Within PBEsol+DMFT, Ca2LaO6Ru (R-3) is found to have a largest lasting moment of a d shell in the paramagnet of 2.432 μB and a largest instantaneous moment of a d shell of 2.734 μB.
Within PBEsol+DMFT, W substituting for Fe in D019 Fe3Sn (P63/mmc) (1 in 18) is found to have a largest lasting moment of a d shell in the paramagnet of 2.006 μB and a largest instantaneous moment of a d shell of 2.446 μB.
Within PBEsol+DMFT, substitutional ruthenium on the titanium site (Ru_Ti) in L12 Pd3Ti (Pm-3m) (1 out of 8) is found to have a largest lasting moment of a d shell in the paramagnet of 2.066 μB and a largest instantaneous moment of a d shell of 2.323 μB.
Pd3PtTe8 (C2/m) was studied in PBEsol+DMFT, where its largest lasting moment of a d shell in the paramagnet equals 0.039 μB and its largest instantaneous moment of a d shell equals 0.812 μB.